{"formula": "zinc-blende InAs", "sg": "F-43m", "case": "interstitial Li, charge +1", "xc": "HSE", "interatomic separation r(Li-As) for the 4 As atoms closest to Li [Å]": 2.64, "spring constant along the Li–As axis for each of the 4 nearest As atoms [eV/Å²]": 1.1, "interatomic separation r(Li-In) for the 6 In atoms closest to Li [Å]": 3.12, "spring constant along the Li–In axis for each of the 6 nearest In atoms [eV/Å²]": 0.8}